DFT results

Y2Ir2Sn (space group C2/c) / DFT-r2SCAN / absorption of a small sphere in water (400 to 700 nm) 14 μm²/μm³ / absorption of a small sphere in water (700 to 1350 nm) 6.4 μm²/μm³
AcIrBeN (space group P4/nmm) / DFT-r2SCAN / absorption of a small sphere in water (400 to 700 nm) 30 μm²/μm³ / absorption of a small sphere in water (700 to 1350 nm) 4.7 μm²/μm³
BaAu (space group Cmcm, No. 63) / DFT-r2SCAN / absorption of a small sphere in water (400 to 700 nm) 33 μm²/μm³ / absorption of a small sphere in water (700 to 1350 nm) 10 μm²/μm³
Sc6In2O (space group Fm-3m) / DFT-r2SCAN / absorption of a small sphere in water (400 to 700 nm) 20 μm²/μm³ / absorption of a small sphere in water (700 to 1350 nm) 5.6 μm²/μm³
Sc₆P₂OS₃ (space group C2/m, No. 12) / DFT-r2SCAN / absorption of a small sphere in water (400 to 700 nm) 21 μm²/μm³ / absorption of a small sphere in water (700 to 1350 nm) 16 μm²/μm³
Pt₄B (space group P4/nmm, No. 129) / DFT-r2SCAN / absorption of a small sphere in water (400 to 700 nm) 16 μm²/μm³ / absorption of a small sphere in water (700 to 1350 nm) 2.9 μm²/μm³
MnRh₂O₆ (space group P4₂/mnm, No. 136) / r2SCAN+U / absorption of a small sphere in water (400 to 700 nm) 13 μm²/μm³ / absorption of a small sphere in water (700 to 1350 nm) 6.4 μm²/μm³
Cu2Au8Sn (space group C2/m) / DFT-r2SCAN / absorption of a small sphere in water (400 to 700 nm) 23 μm²/μm³ / absorption of a small sphere in water (700 to 1350 nm) 2.4 μm²/μm³